Simulation summary

With PBE, we obtain for Hf5CN4 [I4/mmm, No. 139] an atomic volume of 11.8 Å³/atom.